{"formula": "ScBN2", "sg": "#155", "case": "at p = 12 GPa", "xc": "rev-vdW-DF2", "volume [Å3/atom]": 10.2}
{"formula": "Zn2MgO3", "sg": "#186", "case": "lattice parameters set to CdZn2O3 values", "xc": "r2SCAN", "incompressibility [GPa]": 86}
{"formula": "thortveitite-type In2Ge2O7", "sg": "#12", "case": "-1.6% uniaxial deformation along [100]", "xc": "HSE06@PBE", "calculated E_g (direct) [eV]": 3.512, "measured": "unstrained In2Ge2O7 (C2/m): band gap = 4.43 eV"}
{"formula": "Fe2BaP2Br2", "sg": "#12", "xc": "r2SCAN", "total magnetic moment per atom [μB/atom]": 0.58}
{"formula": "CoBN2", "sg": "P-6m2", "xc": "WC", "total density of states (TDOS) at E_F [states/eV per atom]": 0.395, "⟨v_F⟩ [10⁵ m/s]": 5.578}
{"formula": "Al3Te4", "sg": "Fd-3m", "xc": "PET-MAD-S 1.6 (machine-learned potential)", "incompressibility [GPa]": 53}
{"formula": "ordered Cd0.75Zn0.25Se", "sg": "#166", "xc": "PBEsol", "density of states N(E) averaged over approximately E_F ± 0.2 eV [states/eV per atom]": 0.316}
{"formula": "TiSiC2", "sg": "P63mc", "case": "+0.8% uniaxial strain along [0001]", "xc": "PBEsol", "volume [Å3/atom]": 11.6}
{"formula": "monoclinic SnK2Cl6", "xc": "PBEsol", "energy relative to the P4/mnc phase [meV per atom]": -3.91}
{"formula": "MoSe2", "case": "2D slab", "xc": "r2SCAN", "ionization potential [eV]": 5.58}
{"formula": "defect chalcopyrite CdIn2Te4", "sg": "I-4", "xc": "mBJ", "calculated E_g (direct) [eV]": 1.535, "measured": "smallest direct gap = 1.25 eV (293 K, unpolarized, optical absorption)"}
{"formula": "2H-GeC", "xc": "MACE-MPA-0 (machine-learned potential)", "ΔE_f [eV/atom]": 0.38}
{"formula": "cubic SrF2", "case": "biaxially strained by -2.25% in the (001) plane, cell otherwise fixed", "xc": "PBEsol", "total energy per atom referenced to zero strain [meV per atom]": 10.52, "average in-plane normal stress (+ tensile, − compressive) [GPa]": -4.322}
{"formula": "Ba2Sn", "sg": "Pnma", "case": "+3% uniaxial strain along [001]", "xc": "PBE", "largest Ba–ligand distance in the first coordination shell [angstrom]": 3.736, "average lateral strain [%]": -0.980}
{"formula": "MgCd3Zn2O6", "sg": "Cm", "xc": "SevenNet-l3i5 (machine-learned potential)", "ΔE_f [eV/atom]": -1.40}
{"formula": "ordered Ga1.5Al0.5O3", "sg": "#146", "case": "-3% isotropic strain within the (0001) plane", "xc": "PBE", "unit-cell parameter a [angstrom]": 4.851, "c-axis lattice parameter [angstrom]": 13.78, "density ρ [g/cm³]": 5.892, "⟨d_NN⟩ [angstrom]": 1.896, "d_min(Ga–first shell) [angstrom]": 1.915, "largest Ga–ligand distance in the first coordination shell [angstrom]": 2.102}
{"formula": "ordered BaZr0.5Ti0.5O3", "sg": "#123", "case": "at p = 16 GPa", "xc": "rigid-ion Morse (force field)", "volume [Å3/atom]": 12.7}
{"formula": "ZrSi5N8", "sg": "#6", "case": "-1.6% isotropic strain within the (100) plane", "xc": "GFN1-xTB (tight binding)", "total energy per atom referenced to zero strain [meV per atom]": 4.670, "average in-plane normal stress (+ tensile, − compressive) [GPa]": -3.934}
{"formula": "NbTa2PSe10", "sg": "#25", "xc": "PBEsol", "density ρ [g/cm³]": 6.023, "⟨d_NN⟩ [angstrom]": 2.422, "unit-cell parameter a [angstrom]": 4.759, "lattice parameter b [angstrom]": 9.124, "c-axis lattice parameter [angstrom]": 8.098, "mean first-shell distance at the Se site [angstrom]": 2.493}
{"formula": "ordered Ge1.5Si1.5N4", "sg": "#174", "xc": "PBE", "calculated band-gap energy [eV]": 3.00}
{"formula": "CuIn2Sn2", "sg": "C2/c", "case": "+0.5% biaxial strain in the (100) plane", "xc": "PBEsol", "density of states N(E) averaged over approximately E_F ± 0.2 eV [states/eV per atom]": 0.411, "average in-plane normal stress (+ tensile, − compressive) [GPa]": 0.526}
{"formula": "Mn3RuO8", "sg": "#6", "case": "+0.8% uniaxial deformation along [100]", "xc": "PBE", "remark": "not the ground state; doubtful", "largest Ru–ligand distance in the first coordination shell [angstrom]": 2.015, "average lateral strain [%]": -0.271}
{"formula": "SnSSe", "case": "sheet, +6% biaxial strain in its plane", "xc": "PBEsol+SOC", "m_e* [m_0]": 0.41}
{"formula": "ordered PbHf0.5Ti0.5O3", "sg": "#38", "xc": "PBEsol", "calculated E_g (direct) [eV]": 2.247}
{"formula": "galena (PbS)", "xc": "LDA", "Voigt–Reuss–Hill shear modulus [GPa]": 34.45, "VRH Young's modulus [GPa]": 87.63, "elastic tensor component C11 [GPa]": 163.5, "elastic tensor component C12 [GPa]": 14.20, "elastic tensor component C44 [GPa]": 19.31, "ν_VRH": 0.272, "measured": "shear modulus = 31.9 GPa (galena, single crystal, 298 K), Young's modulus = 70.2 GPa (300 K, from measured sound speeds, ultrasonic pulse-echo), C11 = 126.1 GPa (rock salt, 300 K), C12 = 29.8 GPa (galena, single crystal, 298 K), C44 = 25 GPa (galena, single crystal, 298 K), Poisson's ratio = 0.28 (galena, isotropic mean value for mineral)"}
{"formula": "LiBGeO4", "sg": "#82", "case": "+3% [110]/[001] shear strain", "xc": "PBE", "remark": "without LO-TO splitting", "highest-frequency Γ mode without LO–TO splitting [1/cm]": 904}
{"formula": "sphalerite ZnTe", "xc": "Stillinger-Weber (force field)", "Voigt–Reuss–Hill shear modulus [GPa]": 19.99, "VRH Young's modulus [GPa]": 53.04, "elastic tensor component C11 [GPa]": 72.97, "elastic tensor component C12 [GPa]": 40.18, "elastic tensor component C44 [GPa]": 22.81, "ν_VRH": 0.327, "measured": "shear modulus = 23.5 GPa, Young's modulus = 61.1 GPa, C11 = 71.3 GPa (300 K), C12 = 40.7 GPa (cubic), C44 = 31.15 GPa (cubic, single crystal, 298 K, constant E), Poisson's ratio = 0.3"}
{"formula": "SnMgGe2O7", "sg": "#5", "xc": "r2SCAN", "Mg-site bond length averaged over the 4 nearest neighbours [angstrom]": 2.065}
{"formula": "cubic perovskite CsCdF3", "sg": "Pm-3m", "case": "+2% uniaxial strain along [110]", "xc": "PET-MAD-S 1.6+D3(BJ) (machine-learned potential)", "total energy per atom referenced to zero strain [meV per atom]": 1.400, "uniaxial stress (tension positive) [GPa]": 1.293}
{"formula": "RbF", "case": "sheet", "xc": "PBEsol", "calculated E_g (direct) [eV]": 4.919}
{"formula": "Al4FeHgSe8", "sg": "#216", "xc": "r2SCAN", "remark": "doubtful: it includes the strain energy of another functional's geometry", "ΔE_f [eV/atom]": -0.76}
{"formula": "ZrSiC2", "sg": "#156", "case": "biaxially strained by +1.6% in the (0001) plane, cell otherwise fixed", "xc": "LDA", "m_h* (harmonic average over directions) [m_0]": 1.388}